Simulation summary

| crystal | space group | system | theory | result |
|---|---|---|---|---|
| Ga3Br5 | Cm | - | r²SCAN+rVV10 | atomic volume 31.1 Å^3/atom |
| Ac4Ni4PtHf4Sn3Sb2F10 | P3m1 | - | HSE06 | atomic volume 17.8 Å^3/atom |
| Mo2PdCu | P2_1 | NM calculation | r2SCAN | heat of formation -0.05 eV/atom |
| PdScAlTe5 | C2/m | - | r²SCAN+rVV10 | ρ 5.87 g/cc; signed distance to the hull of all other phases (positive above) 43 meV/atom; cohesion energy 3.82 eV/atom; DOS at the Fermi level 0.21 per eV per atom |